Calculated properties

At the GFN1-xTB (tight binding) level, CuAg$_{3}$I$_{4}$ (space group R$\bar{3}$m) (remark: without LO-TO splitting) shows a highest-frequency Γ mode without LO–TO splitting of 130 cm⁻¹.

According to MACE-MPA-0 (machine-learned potential), SnPbBa$_{2}$O$_{6}$ (space group Fm$\bar{3}$m) has a modulus of rigidity (Hill average) of 67.35 GPa, an E$_{VRH}$ of 170.2 GPa, an elastic stiffness coefficient c$_{11}$ of 224.7 GPa, an elastic stiffness coefficient c$_{12}$ of 67.60 GPa, an elastic stiffness coefficient c$_{44}$ of 60.76 GPa and a ν (Hill average) of 0.264.

According to HSE06@PBE, an ultrathin sheet of MoWS$_{4}$ (under an in-plane biaxial strain of +2%) has an ionisation energy of 5.90 eV.

At the PBE level, CaPI (space group Fmmm) shows a D$_{calc}$ of 3.509 g/cm^3, an average nearest-neighbor distance of 2.753 angstrom, a cell length a of 7.652 angstrom, a unit-cell edge length b of 8.936 angstrom, a lattice constant c of 10.96 angstrom and an average distance from the P site to its first coordination shell of 2.061 angstrom.

At the PBE+D3(BJ) level, ZrWS$_{4}$ (space group P$\bar{6}$m2) (biaxially strained by -1.5% in the (0001) plane) shows a strain energy E$_{s}$ of 6.269 meV per atom and a ⟨σ$_{∥}$⟩ (tension positive) of -3.589 GPa.

According to r2SCAN, InAg$_{3}$Au (space group R3m) (biaxially strained by +0.75% in the (0001) plane) has an atomic volume of 18.7 Å3/atom.

At the PBEsol level, CdZnSc4O8 (space group F-43m) shows a theoretical VBM–CBM gap of 2.98 eV.

At the SCAN level, GeSiN2O (space group Cm) (-3.6% biaxial strain in the (001) plane) shows an atomic volume of 12.2 Å3/atom.

At the SevenNet-0 (machine-learned potential) level, beta-HfMo2O8 (space group C2/c) (-1% biaxial strain in the (001) plane) shows a strain energy E$_{s}$ of 1.435 meV per atom and a ⟨σ$_{∥}$⟩ (tension positive) of -1.742 GPa.

According to PBEsol, TiGe (space group F-43m) has an atomic volume of 23.9 Å3/atom.

According to MACE-MPA-0 (machine-learned potential), Co$_{3}$Cu (space group Cmmm) has a bulk elastic modulus of 197 GPa.

According to PET-OMat-S (machine-learned potential), TaZrLi (space group P6$_{3}$/mmc) has a lowest optical phonon frequency at Γ (imaginary shown as negative) of 83.98 cm⁻¹.